Calculated properties

* Fr<sub>2</sub>PIBr<sub>4</sub> (I4mm): PBEsol bulk modulus B<sub>0</sub> 10 GPa
* BaCaGe<sub>4</sub>S<sub>10</sub> (P1): PBEsol (remark: doubtful) static k value 17.7
* silica (SiO<sub>2</sub>) (C2), -0.8% biaxial strain in the (010) plane: SevenNet-0+D3(BJ) (machine-learned potential) lowest zone-centre optic mode frequency (negative when imaginary) 32.10 cm⁻¹
* ZrSnO<sub>4</sub> (Cmmm): r2SCAN average volume per atom 12.5 Å3/atom
* TlSiTe3 (C2/m): LDA lowest zone-centre optic mode frequency (negative when imaginary) 21.11 cm⁻¹
* MgY<sub>2</sub>GeO<sub>6</sub> (R-3): PBEsol lattice parameter a 5.425 Å, c-axis lattice parameter 12.87 Å, volumetric mass density 5.632 g/cm3, mean nearest-neighbor separation 1.970 Å
* Cs2RbRhCl6 (Fm-3m): PET-MAD-S 1.6 (machine-learned potential) lowest zone-centre optic mode frequency (negative when imaginary) 10.29 cm⁻¹
* ZnC<sub>4</sub>H<sub>4</sub>SeS<sub>3</sub> (P1), at 2 GPa: PBE0-1/3 calculated lowest direct bandgap 4.217 eV